Simulation summary

formula & space group & system & functional & remark & result \\
\hline
Ge & Fd-3m & ordered alloy with Zn on 1 of 16 Ge sites, neutral Ge15Zn cell of symmetry F-43m, in tension along [111], other stresses relaxed & RPBE & not checked against measurements; earlier instabilities weren't tested & ideal tensile strength (ITS, first local maximum in true stress) 10.2 GPa; engineering strain corresponding to the ideal tensile strength 17.5 %; change in ideal tensile strength relative to the pure host -6.0 % \\
initially bare InP(110), after adsorbing 12.2 I per nm² & - & 1.47 nm² cell & r2SCAN+rVV10 & a lower structure may exist; a rebuilt layer, which a real surface needn't reach & initial mean Bader charge on lifted surface P with 1 bonds to added I -0.82 e; Bader charge after modification (mean), lifted surface P bonded to 1 added I -0.04 e; d_avg of uncleaved phosphorus–indium back bonds before the surface is modified (surface P subsequently raised and coordinated by 1 added I) 2.509 Å; mean intact P–In back-bond length after modification for a raised surface P atom bound to 1 added I 2.604 Å \\
aqueous oxidation of the Si-H bond of SiH(GeH3)2-H (a SiGe cluster model) by H2O2 with NH3 & - & 1 mol dm⁻³ preassociated etchant, 3 further water molecules treated explicitly, oxidation in more than one elementary step & ωB97M-V/C-PCM//B3LYP-D4 & this method missed its lab check; the change with temperature is unreliable & log10(k_Eyring/s⁻¹) per bond at 80 °C with 1 mol/L pre-associated etchant -6.3 \\
polar Pca2₁ phase of Hf0.5Zr0.5O2 with 12.5 cat.% Sc and compensating vacancies on 3.12% of O sites & - & (001) film, 0% biaxial strain, Hf14Zr14Sc4O62 SQS cell, homogeneous polarization switching via the tetragonal phase & r2SCAN+rVV10 & this method missed its lab check; real films switch at far lower fields & forward-switching intrinsic E_c, from the steepest gradient of the energy–polarization path 5.8 MV/cm; homogeneous-switching coercive field from the path's steepest slope, backward 5.3 MV/cm \\
slab model of the orthorhombic Pbcn ZrO2 (100) surface (free-standing, 6 cation layers) & - & indices for (a, b, c) = (5.0, 5.6, 5.2) Å, 1 HF(ads) per 29 Å² on each side & r2SCAN+rVV10 & not checked against measurements; the Pbcn crystal isn't quite a minimum & tensile (+) or compressive (−) surface stress along the cell's 5.18 Å axis 1.43 N/m; surface stress f_⊥ (perpendicular to the 5.18 Å cell edge, positive for tension) 8.14 N/m; magnitude of the surface shear stress along the 5.18 Å cell edge 0.00 N/m \\
P42/nmc tetragonal HfO2 containing 3.12% strontium and 6.25% tantalum on the metal sites & - & unstressed, disorder represented by a single Hf29Ta2SrO64 quasirandom cell & HSE06 & not checked against measurements; the tetragonal cell is distorted, and is tetragonal only on average & ε_∞ (mean) 4.47 \\
amorphous Ga2O3 & - & Ga atom (bonded to 5 O; 4.00 Å from the defect) at an O vacancy (charge +2; the missing O was bonded to 3 Ga; nearest metals Ga at 1.9 Å, Ga at 2.2 Å, Ga at 2.9 Å, Ga at 3.0 Å and Ga at 3.2 Å) & r2SCAN & such values missed their lab check; a learned potential made the glass; includes a lasting rearrangement of the glass & C_Q (e²qQ/h) of ⁷¹Ga 8.5 MHz; asymmetry parameter of the nuclear quadrupole interaction 0.71 \\
magnesium monoxide (MgO) & - & Mg-site Ga next to the H interstitial (Ga_Mg–H_i), charge -1, spin 1/2, about C3v symmetry, nucleus: O with 5 Mg at 1.94 to 2.24 Å and 1 H at 2.08 Å, 2.29 Å from the atom with the most spin, mean of 3 alike & HSE06 & this charge is never the stable one & principal component of A(¹⁷O) with the smallest absolute value -7.70 MHz; ¹⁷O principal hyperfine coupling constant (middle by magnitude) -7.95 MHz; largest-magnitude principal value of the ¹⁷O hyperfine tensor -23.6 MHz; core contribution to the ¹⁷O Fermi contact term 3.48 MHz \\